{"compound": "a Si vacancy near the interface of SiO2 on Si(111)", "system": "7.8 Å into the Si from interface 2, at a site bonded to 4 Si", "method": "TASK", "remark": "one site in one model; one charge is only metastable; the same calculation in HSE06 missed its lab check", "transition level above valence band of Si (+2/+1) [eV]": -0.39}